cubic intermetallic VPd3 [Pm-3m], Ge_Pd, 1 in 24; PBEsol (remark: doubtful); electronic DOS in a window of about ±0.4 eV centered on the Fermi energy 0.994 states/eV per atom; cell spin magnetic moment 12.81 Bohr magnetons
tetragonal MgY2CoC (magnesium yttrium cobalt carbide) [P4/mmm]; PBEsol; electronic DOS in a window of about ±0.4 eV centered on the Fermi energy 0.606 states/eV per atom
monoclinic Ti3PtSi4 (titanium platinum silicide) [Pm], Mo_Ti (site 3 of 3), 1 in 12; PBEsol; electronic DOS in a window of about ±0.4 eV centered on the Fermi energy 0.607 states/eV per atom
monoclinic ordered Sn0.3125Ge0.5625Si0.125 [Cm], V_Sn (q = 0) (site 2 of 5), 48-atom cell; r²SCAN; electronic DOS in a window of about ±0.4 eV centered on the Fermi energy 0.154 states/eV per atom